Simulation summary

* a 3-atom Ag cluster on α-cristobalite SiO2(101) with 4.9 single silanols per nm², lowest form found, unreacted with the surface: PBEsol (remark: the same calculation in r2SCAN+rVV10 missed its lab check) energy gain per atom on clustering of isolated adatoms (positive if clustering is favorable) 1.08 eV, energy to remove one atom from the cluster as an isolated adatom 0.99 eV, energy per atom relative to the bulk metal 1.77 eV, mean adsorption energy per atom relative to free atoms (positive = exothermic) 1.32 eV
* 6-atom nickel nucleus on the clean TiN(100) surface, most stable structure located, not reacted with the substrate: RPBE (remark: the same calculation in r2SCAN+rVV10 missed its lab check) energy gain per atom on clustering of isolated adatoms (positive if clustering is favorable) 0.98 eV, energy to remove one atom from the cluster as an isolated adatom 1.03 eV, energy per atom relative to the bulk metal 0.96 eV, mean adsorption energy per atom relative to free atoms (positive = exothermic) 3.17 eV, energy to split into supported clusters of 4 and 2 atoms 1.51 eV, energy to split into supported clusters of 3 and 3 atoms 2.00 eV
* Mo3 supported on Si(100)-2×1 saturated with NH2 and H (one of each per dimer, all NH2 on the same side of the row), most stable isomer identified, with any surface reaction: PBEsol (remark: the same calculation in r2SCAN+rVV10 missed its lab check; may include a change of the surface itself; an atom lies within the surface; includes the cost of raising sunken adatoms to the surface; it reacts with the surface, and a lower structure may well be missing) energy gain per atom on clustering of isolated adatoms (positive if clustering is favorable) 0.62 eV